Computed values

crystal, space group, system, theory, remark, result
NaAgCl6, "P-1, #2", "Cl-site S (3-fold site), sublattice concentration 1/24", rVV10, -, substitutional energy 2.08 eV
Mg3In2Sn3, "P-1, #2", "In-site Ga, sublattice concentration 1/8", DFT (PBEsol), -, unit cell dimension a 4.240 angstrom; b 4.579 angstrom; lattice parameter c 10.17 angstrom; average distance from the dopant site to its 12 nearest neighbors 3.196 angstrom; change in cell volume per atom -0.991 %
Pd3InSn2, "Cmcm, #63", "(100) face, d_slab = 12.2 Å", AM05, doubtful: it includes the strain energy of another functional's geometry, γ_surf 1.15 J/m²
Ca2GeAs2, "Cmc2_1, #36", -, MACE-MPA-0 (machine-learned potential), -, E_form -0.81 eV per atom
Au2CuZn4, "R-3m, #166", "(0001) face, d_slab = 20.4 Å", r2SCAN meta-GGA, -, electronic density of states near the Fermi level (within about 0.2 eV) 0.249 states/eV per atom
Ag3BiTe4, "C2/m, #12", "neutral Bi on the Ag site (site 2 of 2), 24-atom supercell, referenced to the pure elements", DFT (PBEsol), -, formation energy E_f -0.50 eV
Sn2GeS2Se4, "P3m1, #156", "Sn-site Ga (next to 3 S and 3 Se), sublattice concentration 1/8", r2SCAN+D3(BJ), -, unit cell dimension a 3.663 angstrom; lattice parameter c 18.46 angstrom; average distance from the dopant site to its 6 nearest neighbors 2.558 angstrom; change in cell volume per atom -1.320 %
ZrTaSn2Se8, "P2/m, #10", "two-dimensional structure, 2 ML", HSE12, "doubtful: the cells may differ in a second way, such as a distortion that only some of them made, so their differences needn't come from the stated change", electronic density of states near the Fermi level (within about 0.2 eV) 0.105 states/eV per atom
CdZn5S3Se3, "R3, #146", "neutral Se monovacancy, 24-atom supercell, referenced to the pure elements", DFT (PBEsol), -, formation energy E_f 2.80 eV
NbPtSi, "Pnma, #62", "(010) face, d_slab = 7.6 Å", DFT (PBEsol), -, γ_surf 2.61 J/m²
MnFe4B2P, "Fmmm, #69", "Mn-site Re, sublattice concentration 1/4", r2SCAN meta-GGA, doubtful, substitutional energy 1.36 eV
Zn3S2Te, "Imm2, #44", -, Stillinger-Weber (force field), -, Hill shear modulus 35.11 GPa; Young's modulus E in the Hill approximation 93.00 GPa; Poisson's ratio from the Hill-averaged bulk and shear moduli 0.324; polycrystalline longitudinal sound velocity 5.357 km/s; shear sound speed (polycrystalline) 2.732 km/s; Debye temperature from elastic constants 321.3 K
V4ZnC2S, "P-6m2, #187", "(11-20) face, d_slab = 6.0 Å", r2SCAN+D3(BJ)-ATM, -, electronic density of states near the Fermi level (within about 0.2 eV) 0.769 states/eV per atom
Sc4Ga2O, "I4/mmm, #139", "(100) face, d_slab = 6.3 Å", r2SCAN meta-GGA, -, mean nearest-neighbour (NN) spacing 2.415 angstrom; height difference between the highest and lowest nuclei in the film 4.518 angstrom; minimum interatomic distance 2.102 angstrom
Mg4RhGa, I4/mcm, "Pb substituting for Ga, 1 in 4", DFT (PBEsol), -, electronic density of states near the Fermi level (within about 0.4 eV) 0.386 states/eV per atom
Mg5In, "C2/m, #12", "Mg-site Zn (site 3 of 3), sublattice concentration 1/45", mBEEF, doubtful, electronic density of states near the Fermi level (within about 0.4 eV) 0.381 states/eV per atom